Calculated properties

Task: estimate the r2SCAN+U result for In2USnBr8 (#2).
Answer: 300 K effective density of valence-band states NV 1.3e+20 per cm³, spacing between the uppermost valence band and the next one of like spin 0.16 eV and separation of the valence-band edges of the two spin channels 0.01 eV